First-principles data

Tl3BS3 (P21/m), N on S's site, site 2e at 0.33 0.25 0.57, in the growth that favours it most; r2SCAN with HSE06 band edges; defect formation energy of the +1 charge state for EF at the valence band edge 2.97 eV; defect formation energy of the 0 charge state for EF at the valence band edge 3.49 eV; defect formation energy of the -1 charge state for EF at the valence band edge 4.10 eV